Task: estimate the DFT (PBEsol) result for TaIr5 (P2/m).
Answer: density of electronic states g(E) within roughly 0.4 eV on either side of the Fermi level 0.673 states/eV per atom and highest phonon frequency at q = 0 for the cell used in the calculation 209.4 cm-1